DD-RSH-CAM run on wurtzite cadmium selenide (space group P63mc, hexagonal), Hf_Cd (remark: a further charge may be stable) finished: highest thermodynamically stable charge state = 2 e, lowest stable defect charge state = 0.00 e
RPBE//rev-vdW-DF2 run on reaction Co(acac)3* → Co(acac)2* + acac* on Co/Si-terminated CoSi(100), acac: acetylacetonate (remark: no saddle, and the path may rise further; the reactant is unbound in this method, so this means little) finished: energy barrier of the proposed pathway from the adsorbed reactant = 0.48 eV
ωB97X-D3(BJ) run on gaseous Co(SiCl3)(CO)3⁺, doublet, cation of: tricarbonyl(trichlorosilyl)cobalt finished: zero-point vibrational energy (ZPVE) = 0.849 eV
r²SCAN+rVV10 run on chlorinated α-Al2O3(0001) (terminal Cl: 5.1 nm⁻², bridging OH: 5.1 nm⁻²), etch step *AlCl + *OH + HF(g) + HF(g) → *AlCl-F + HF(g) + H2O(g) (HF turning OH into H2O, with a second HF as the proton's relay), simulation box with 1.37 nm² in-plane area (remark: charges from the smooth valence density) finished: net Bader charge on the O atom involved in the reaction at the transition state = -1.48 e
r²SCAN + transition-state theory run on a-InGaZnO4 containing one V_O, N = 168 atoms, sample 1 (remark: a learned potential made the glass; not checked against measurements) finished: base-10 logarithm of the defect diffusivity in cm²/s at 100 °C in the +2 charge state = -22.7, base-10 logarithm of the defect diffusivity in cm²/s at 200 °C in the +2 charge state = -18.2, base-10 logarithm of the defect diffusivity in cm²/s at 300 °C in the +2 charge state = -15.3, base-10 logarithm of the defect diffusivity in cm²/s at 400 °C in the +2 charge state = -13.3
r²SCAN on HSE06 geometries run on tetragonal STO (space group I4/mcm, tetragonal), V_O–V_Ti complex, charge -1, spin 1/2, on the O site with 4 Sr and 2 Ti at a mean 2.49 Å, about C1 symmetry, nucleus: Sr with 11 O at 2.49 to 2.92 Å, 2.49 Å from the atom with the most spin (remark: this charge is never the stable one; some of the distortion may be the host's own; the isotropic part lacks core polarization) finished: ⁸⁷Sr Fermi contact constant a = 4.40 MHz, axial part (A∥ − A_iso)/2 of the ⁸⁷Sr hyperfine interaction = -0.24 MHz
transition-state theory on rev-vdW-DF2//r²SCAN+rVV10 run on amorphous HfO2 with 6.7 OH per nm², reaction [C5H13O2Si]* + Hf(MeCp)2Me(OMe) → Me* + [C5H13O2Si]Hf(MeCp)2(OMe)* (Hf(MeCp)2Me(OMe) = methoxo(methyl)bis(methylcyclopentadienyl)hafnium) at a full inhibitor layer of trimethoxy(propyl)silane (bound by Si(nPr)(OMe)3 + H* → SiC5H13O2* + CH4O; 2.5 per nm²), 1.19 nm² cell, gas at 10 Pa (remark: not checked against measurements; from a constrained structure, not a true saddle; one patch of a glass that a learned potential made; with estimated vibrations) finished: Ea(from adsorbed state, 250 °C) in the Arrhenius rate law = 3.47 eV, lg(k/s⁻¹) for the reaction starting from the adsorbed state, 250 °C = -22.6, log10 of the reaction probability at 250 °C = -35.5
r²SCAN+rVV10 run on TiCl4/RuAl(110) adsorption system with a bare substrate, molecular adsorption, coverage 1.00 nm⁻² (remark: partly dissociated, with a bond stretched by over 18%; at best metastable, as a reacted form is lower in r2SCAN+rVV10) finished: surface deformation energy = 0.30 eV, E_def(adsorbate) = 4.06 eV, interaction energy between the deformed adsorbate and the deformed surface = -7.42 eV, nonlocal dispersion contribution to the adsorption energy = -0.70 eV, ΔZPVE upon adsorption = -0.01 eV, maximum harmonic frequency of the adsorbate = 353 1/cm